{"formula": "NiFeIr₂", "sg": "I4̄m2", "xc": "r²SCAN+rVV10", "density of states within about 0.2 eV of the Fermi level [states/eV per atom]": 0.830, "mean Fermi velocity [10⁵ m/s]": 2.781, "spin polarisation near the Fermi level [%]": 3.08, "largest spin moment on one atom [μB]": 3.137}